Calculated properties

Compound; Symmetry; Functional; Remark; Result
SrZnF4; I4/mcm, no. 140; r2SCAN; -; formation energy per atom -3.36 eV per atom
MgNi2Ga3; Cmcm, no. 63; r2SCAN; -; "interband ε2 at 3 eV 13; interband ε2 at 5 eV 8.3"
NiMn3O8; R-3m, no. 166; r²SCAN+U+rVV10; -; "average Bader charge of Ni 1.54 e; average Bader charge of Mn 1.99 e; average Bader charge of O -0.94 e"
Y6UO12; R-3, no. 148; r²SCAN shifted to the HSE06 gap; -; "long-wavelength refractive index 1.95; electronic contribution to the dielectric constant 3.82; RI at 589 nm 1.99; long-wavelength birefringence 0.049; birefringence Δn at 589 nm 0.052; constringence 38"
Nb12Pt3In; Pmmm, no. 47; r2SCAN; -; N(EF) 1.17 per eV per atom
PuRh3; Pm-3m, no. 221; r2SCAN; -; "interband ε2 at 3 eV 9.8; interband ε2 at 5 eV 13"
TiMn4Ga; C2/m, no. 12; r2SCAN; -; "plasma energy ħω_p 2.42 eV; √⟨v_F²⟩ 2.08 ×10⁵ m/s; figure of merit ρ0λ 19.4 ×10⁻¹⁶ Ω m²; lowest plasma frequency ωp 1.91 eV; plasma frequency along the direction where it is highest 2.73 eV; figure of merit ρλ along the optimal transport axis 16.2 ×10⁻¹⁶ Ω m²"
Ti3RhPtIn3; P-6, no. 174; r2SCAN; metallic, and in good metals electrons carry most of the heat; "bulk/shear modulus ratio 2.23; longitudinal sound velocity vL 4.83 km s⁻¹; transverse sound velocity 2.56 km s⁻¹; average sound speed v_avg 2.86 km s⁻¹; Debye temp. 326 K; amorphous limit of the lattice thermal conductivity 0.81 W/m·K"